Simulation summary

When AgCu9Be5Si5Te20 in I-4 is calculated with r2SCAN+rVV10, the Young's modulus (Y) is 79 GPa. When PbBi30TcSe40S8 in P1 is calculated with r2SCAN+rVV10, the Young's modulus (Y) is 43 GPa. We ran r2SCAN+rVV10 on Li3As4O12 in P-1 and found that its Young's modulus (Y) is 135 GPa. When CsY3Ru8Ge4Si2As2 in P4/mmm is calculated with r²SCAN, the Young's modulus (Y) is 128 GPa. We ran r2SCAN+rVV10 on Ba19Se21 in P-1 and found that its Young's modulus (Y) is 52 GPa. When Ni3Pt8Cu in P-3m1 is calculated with r²SCAN, the Young's modulus (Y) is 236 GPa. We ran r²SCAN on La3Cu5 in Cmcm and found that its Young's modulus (Y) is 42 GPa. When SrSn3Nb8O24 in P1 is calculated with r²SCAN, the Young's modulus (Y) is 144 GPa.